Simulation summary

At the r2SCAN level, Mg3O8V3 (R-3m, #166) shows a computed direct band gap of 0.61 eV.